DFT results

1. Bi2RuScO6 (No. 146): MACE-MPA-0 (machine-learned potential) (remark: without LO-TO splitting) top zone-centre optical mode 573 cm^-1
2. monoclinic TiPdTe<sub>2</sub>S<sub>2</sub> (P2/m): PET-OMat-S (machine-learned potential) (remark: without LO-TO splitting) top zone-centre optical mode 323 cm^-1
3. hexagonal Ta<sub>2</sub>NbN<sub>3</sub> (P-62m): PET-OMAD-S (machine-learned potential) (remark: without LO-TO splitting) top zone-centre optical mode 719 cm^-1
4. cubic Li<sub>2</sub>NiIn (F-43m): PW91 (remark: without LO-TO splitting) top zone-centre optical mode 418 cm^-1